DFT results

Q: What does r²SCAN give for P on Si's site in β-Si3N4 (space group P63/m) (net spin 0 μB at charge -1 and 1 μB at charge -2) (remark: it has rearranged away from the named sites; one charge is never the lowest (negative U); such energies were too low in their lab check)?
A: The vertical photoionization energy for electron emission from charge state -2 is 2.43 eV and the E_em for hole capture at q = -2 (vertical, if radiative) is 2.56 eV.

Q: What does PBEsol give for the band of the As-H stretch of AsH2 bonded to Si (one mode per cell) at the reacting site after the step AsH3(g) → AsH2* + H* (at two bonded surface atoms (bare Si and bare Si)) on otherwise H-covered Si(110) (1.3 nm² cell) (remark: the product may have lower forms)?
A: The band position (harmonic approximation) is 2120 cm⁻¹.

Q: What does rev-vdW-DF2 give for Mo(110) with one top-layer Mo atom replaced by Hf (remark: this method missed its lab check on pure metals)?
A: The substitutional formation energy E_form (Hf supplied by solid hafnium, Mo removed to solid molybdenum) is -1.11 eV and the solute segregation energy (zero at the corresponding site 4.4 Å deep, negative where this site is more stable) is -0.61 eV.

Task: estimate the PBEsol at r2SCAN's lattice result for a W_Hf-C_O pair in baddeleyite-type HfO₂ (charge -2, at a 4-fold site of O, C1 symmetry, local vibrational mode: the only one) (remark: its lab check passed, but had no case like this; may lie within the host's longitudinal optical band).
Answer: harmonic wavenumber ν̃ 832 cm⁻¹

Task: estimate the RPBE on rescaled r2SCAN geometries result for a free-standing 1.41 nm thick (110) film of Nb (space group Im-3m, cubic) ([001] transport, 6 ML slab, 300 K) (remark: not checked against measurements).
Answer: ballistic conductance normalised to width 29.5 G₀/nm, ballistic conductance per unit cross-sectional area 1.61 ×10¹⁵ S/m², ballistic conductance per unit area normalised by its bulk value 0.851 and conductivity relative to bulk at the same constant relaxation time 0.776

Q: What does r²SCAN give for the 11 non-hydroxyl O atoms (those within 4 Å of the defect) at interstitial H (charge -1; as a hydroxyl; nearest metals Zn at 2.2 Å, In at 2.5 Å, In at 2.7 Å, Ga at 3.3 Å and Ga at 3.3 Å) in amorphous multicomponent oxide with In, Ga and Zn cations in a mole ratio of 3:1:2 (remark: not checked against measurements; a learned potential made the glass; the structure isn't a minimum in HSE06; it may ionize in a larger cell; metals trap two of the electrons, and in HSE06 such forms are almost never as stable as charge +1; includes a lasting rearrangement of the glass; without the cell's charged background, about 0.2 eV higher per unit of positive charge)?
A: The mean initial-state O 1s core-level shift (CLS) in binding energy vs. the same atoms without the defect is 0.27 eV.

Q: What does r²SCAN give for an O atom (bonded to 2 In and 2 Zn; 2.51 Å from the defect) at interstitial H (charge -1; as H on metal; nearest metals Zn at 1.7 Å, In at 1.9 Å, Zn at 3.0 Å, Ga at 3.3 Å and Ga at 3.5 Å) in amorphous InGaZnO₄ with a low mass density of 5.53 g cm⁻³ (remark: not checked against measurements; a learned potential made the glass; usually not the lowest form at this charge; without the cell's charged background, about 0.2 eV higher per unit of positive charge; with the core hole its sign may differ)?
A: The initial-state ΔBE(O 1s) vs. the O mean in the defect-free film is -0.42 eV and the initial-state O 1s core-level shift (CLS) from the same atom's binding energy in the pristine structure is -0.51 eV.

Q: What does r2SCAN+rVV10 give for the band of the O-H stretch of OH bonded to two Al (the highest in wavenumber of 3 such; one mode per cell) on amorphous Al2O3 with 7.2 OH per nm² (1.1 nm² cell) (remark: such values missed their lab check in r2SCAN+rVV10; one small patch, and a learned potential made the glass)?
A: The band position (harmonic approximation) is 3866 cm⁻¹, the Morse-corrected vibrational frequency is 3680 cm⁻¹ and the harmonic wavenumber with deuterium substituted for hydrogen is 2816 cm⁻¹.

Q: What does PBEsol give for cubic zinc-blende AlN with 8.33% of the cations substituted by La (cell and ions relaxed to zero stress, single Al₄₄La₄N₄₈ SQS cell) (remark: not checked against measurements)?
A: The relative energy with respect to the wurtzite phase is 41.6 meV per formula unit.

Task: estimate the TASK on r2SCAN+rVV10 geometries result for a metal-ferroelectric-metal stack of (001)-oriented Pca2_1 ZrO₂ and Si-terminated CoSi₂(001) at zero bias (8 cation layers thick, fluorite-type CoSi₂ strained to match the film, abrupt interfaces, single domain, polarization relative to cubic fluorite) (remark: the same calculation in HSE06 missed its lab check).
Answer: Φ_n (P pointing away from the interface) 1.69 eV, Schottky barrier for electrons Φ_Bn (P toward the contact) 1.71 eV, hole Schottky barrier height with polarization pointing away from the interface 3.39 eV and Schottky barrier for holes Φ_Bp (P toward the contact) 3.38 eV

Task: estimate the transition-state theory on r2SCAN+rVV10 result for the reaction [C2H3O2]* + HfCl4 → Cl* + [C2H3O2]HfCl3* at a full inhibitor layer of acetic acid (bound by AcOH + OH* → C2H3O2* + H2O; 5.7 per nm²) on wurtzite CoO(0001) with 5.7 bridging OH per nm² (a model of cobalt's native oxide) (1.40 nm² cell, gas at 10 Pa) (remark: not checked against measurements; a higher saddle may lie on the way; an unconfirmed saddle; in the adsorbed product the ligand only bridges to the surface; with estimated vibrations).
Answer: log10 of the reverse rate constant in s⁻¹ at 250 °C 0.6

Task: estimate the rev-vdW-DF2//r2SCAN+rVV10 result for the reaction SiMe3* → SiMe2* + Me* (further dissociation; following SiMe3(NMe2) → SiMe3* + NMe2*; the grafted Si is bonded to three Co of the surface) on clean Co(0001) (surface cell area 0.84 nm²) (remark: not checked against measurements).
Answer: E_act 0.42 eV and reverse activation energy 0.25 eV

Q: What does ωB97M-V/SMD//B3LYP-D4 with no outer waters give for aqueous [TeOF2(OH)3]⁻ (octahedral, singlet)?
A: The IAO-derived charge on the tellurium atom is 2.86 e, the mean IAO partial charge on the F ligands is -0.65 e, the average intrinsic atomic orbital (IAO) charge per OH ligand is -0.48 e, the intrinsic atomic orbital (IAO) partial charge of the oxo ligand is -1.11 e and the most positive H atomic charge (IAO) is 0.416 e.

Q: What does DD-PBE0 on HSE06 geometries give for a C_Si-C_Si pair in α-quartz SiO₂ (charge +1, spin 1/2, about C1 symmetry, nucleus: Si with 4 O at 1.61 Å, 3.53 Å from the atom with the most spin) (remark: the isotropic part lacks core polarization)?
A: The ²⁹Si a_iso is 1.18 MHz and the b(²⁹Si) (A∥ = a + 2b) is -0.40 MHz.

Task: estimate the LDA result for polar orthorhombic (Pca21) HfO₂ with Sn on 6.25% of the cation sites ((001) film, ε_xx = ε_yy = +2%, single SQS cell (Hf₃₀Sn₂O₆₄)) (remark: not checked against measurements).
Answer: direction-averaged clamped-strain static permittivity 23.3, static dielectric constant normal to the film at fixed strain 23.5, ⟨ε_∞⟩ 5.15, clamped static relative permittivity along a (long axis) 19.9, static dielectric tensor component ε_22 at constant strain 26.4 and static relative permittivity ε_r along the polar c-axis at constant strain 23.5

Q: What does r2SCAN+rVV10 give for beryllium-doped HfO₂, monoclinic P21/c polymorph, 3.12% cation-site substitution, 1.56% of O sites vacant as compensation (epitaxially strained to the (001) plane of the polar phase at +2% biaxial strain, in its own lowest-energy orientation, single Hf₃₁BeO₆₃ SQS)?
A: The average effective coordination number of Be is 3.0, the average first-shell bond length of Be is 1.574 Å, the average effective coordination number of Hf is 6.6, the average first-shell bond length of Hf is 2.122 Å, the average effective coordination number of O is 3.3 and the average first-shell bond length of O is 2.096 Å.

Task: estimate the HSE06 on r2SCAN+rVV10 geometries result for an unsupported (001) nanosheet comprising 6 cationic layers of m-ZrO₂ (P21/c) (1 HF(ads) per side per cell, cell area 27 Å²) (remark: not checked against measurements; sensitive to the arrangement of H).
Answer: unsigned vacuum potential jump ΔV_vac between opposite faces 0.00 eV and shift in bulk-based ionization potential from the bare-slab value (averaged over both surfaces) 0.22 eV

Q: What does rev-vdW-DF2 give for the reaction Ru(C2H5)Cp(CO)2* → Ru(cyclo[CCHCHCHCH])(C2H5)(CO)2* + H* on Ru(0001) precovered with 3.8 NH per nm² (1.59 nm² surface supercell) (remark: the barrier may be too high, as the path starts above the reactants' lowest state)?
A: The breaking C-H bond distance at the TS is 1.42 Å, the ν_imag of the transition state (magnitude, slab frozen) is 776 cm⁻¹, the Q_ads^TS (Bader, net) is -1.14 e and the ZPE correction to the forward barrier is -0.17 eV.

Task: estimate the transition-state theory on rev-vdW-DF2//r2SCAN+rVV10 result for (cyclopentadienyl)tris(dimethylamido)hafnium adsorbed on W(110), with half a layer of O in threefold hollows (2×1) (1.13 nm² cell) (remark: not checked against measurements; crowded by its periodic images).
Answer: Arrhenius activation energy of molecular desorption at 250 °C 1.31 eV, log10 of the molecular desorption rate constant in s⁻¹ at 150 °C 8.4 and log10 of the molecular desorption rate constant in s⁻¹ at 250 °C 11.4

Q: What does ωB97M-V//ωB97X-D3(BJ) give for gas-phase abstraction from GaF₃ by SiH₃ to form GaF₂ and SiH₃F (remark: this method missed its lab check on activation energies)?
A: The doublet TS enthalpy relative to isolated reactants (T = 298 K) is -41.2 kJ mol⁻¹.

Task: estimate the RPBE//rev-vdW-DF2 result for Al(CH₃)I adsorbed on the Al/Sc-terminated Al₃Sc(111) surface (remark: the same calculation in rev-vdW-DF2 missed its lab check).
Answer: energy of formation from Al(s), CH₄(g), HI(g) and H₂(g) -1.09 eV

Q: What does B3LYP-D4/C-PCM with no outer waters give for the monoanion [Ru(SO₄)₂(H₂O)₄]⁻ in water solution (octahedral, doublet, ligand bound by 2 sulfuryl O; ligand, in any protonation state: sulfate)?
A: The highest harmonic frequency is 3758 cm⁻¹.

Task: estimate the ωB97M-V//ωB97X-D3(BJ) result for gaseous SiF2(dmp) (name: (3-dimethylaminopropyl)difluorosilicon) (remark: not checked against measurements).
Answer: adiabatic IE 4.33 eV

Q: What does PBEsol give for perovskite-phase SrTiO₃ with 2 aluminum substituted for titanium and 1 oxygen vacancy for every 4 formula units (lowest-energy config. found, stress = 0, SG P4/mmm, pseudocubic a ≤ b ≤ c) (remark: not checked against measurements)?
A: The cell length a is 3.810 Å, the lattice parameter b is 3.810 Å, the unit-cell edge length c is 3.889 Å, the unit-cell volume per formula unit (V/Z) is 56.45 Å³ and the average inter-octahedral bond angle at the shared anions is 171.7 °.

Task: estimate the LAK on r2SCAN geometries result for an O atom (bonded to 4 In at 2.05 to 2.42 Å) in non-crystalline In₂O₃ (defect-free, melt-quenched sample 1) (remark: such values missed their lab check; a learned potential made the glass).
Answer: ¹⁷O quadrupolar coupling constant C_Q 1.43 MHz

Task: estimate the PBEsol result for a single Ru adatom on Cu(111) with Au in a quarter of its top layer (remark: the same calculation in r2SCAN+rVV10 missed its lab check on metal adatoms; the added element's arrangement is assumed).
Answer: energy change on adsorbing an isolated atom on the surface (negative if bound) -3.880 eV

Task: estimate the r2SCAN-D4//ωB97X-D3(BJ) result for the gas-phase dissociation SiCpF2 → SiCpF + F (remark: not checked against measurements).
Answer: BDE at 0 K 4.52 eV

Q: What does harmonic transition-state theory on optB88-vdW//rev-vdW-DF2 give for the reaction CCHCHCHCCHCHC* → CHCHCHC* + CCHCHC* on Rh(111) (remark: the same calculation in rev-vdW-DF2 missed its lab check on barriers)?
A: The log10 of the forward rate constant in s⁻¹ at 200 °C is -0.1, the log10 of the forward rate constant in s⁻¹ at 300 °C is 2.3, the log10 of the forward rate constant in s⁻¹ at 400 °C is 4.1 and the log10 of the reverse rate constant in s⁻¹ at 300 °C, per site at unit coverages is 4.2.

Q: What does LDA give for P21/c monoclinic Hf₀.₅Zr₀.₅O₂ with 12.5% Gd and 6.25% Ti cation-site substitution and 3.12% compensating O-site vacancies (cell and ions relaxed to zero stress, single Hf₁₃Zr₁₃Gd₄Ti₂O₆₂ SQS cell) (remark: not checked against measurements)?
A: The min(a_pc, b_pc, c_pc) is 5.114 Å, the intermediate pseudo-cubic cell parameter is 5.187 Å and the largest pseudocubic lattice parameter is 5.220 Å.

Q: What does r2SCAN ΔSCF on r2SCAN+rVV10 geometries give for an Al atom (bonded to 2 C and Cl, and to O of the surface) of intact adsorbed AlMe2Cl on TiN(111) slab capped by a complete O plane in place of the next N plane, with one O–H bond per three capping O atoms (at a coverage of 1.08/nm²) (remark: its lab check passed, but had no case like this; an idealized termination; its calibration, in a metal, may not carry over)?
A: The Al 2p3/2 core-electron binding energy (CEBE) from E_F on a scale anchored to one measured line is 73.60 eV.

Q: What does r²SCAN give for AlN (wurtzite, overall cation-site occupancy: Mg 12.5%, Hf 12.5%, dopants in full columns along c) (Al₃₆Mg₆Hf₆N₄₈ cell at its equilibrium lattice parameters) (remark: the same calculation in r2SCAN+rVV10 missed its lab check)?
A: The ordinary component of the high-frequency dielectric tensor, E ⊥ c is 4.56 and the high-frequency dielectric constant parallel to the c axis is 4.78.

Task: estimate the ωB97M-V/SMD//B3LYP-D4 result for the transition state in the aqueous cleavage of the Y-O bond of YCl2(H2O)-OY(OH)2(H2O) (a cluster model of Y2O3) by OH⁻ (3 further explicit waters, etchant at 1 mol/L, hydrolysis; at this point: Y-O breaks).
Answer: Wiberg bond index (WBI) for the Y-O bond to the departing group 0.05, IAO-derived charge of the yttrium center 1.29 e and leaving O atom charge (IAO) -0.90 e